Simulation summary

formula  symmetry  theory  highest phonon by r2SCAN with dispersion forces [cm⁻¹]  frequency of the most imaginary phonon by r2SCAN with dispersion forces (negative, or 0 if there is none) [cm⁻¹]  frequency of the lowest optical phonon at the zone's centre by r2SCAN with dispersion forces (negative if imaginary) [cm⁻¹]  frequency of the octahedra's tilt by r2SCAN with dispersion forces (negative if imaginary) [cm⁻¹]
Cs2LiScI6  Fm-3m, No. 225  r2SCAN+rVV10, harmonic  235  0  4  3.6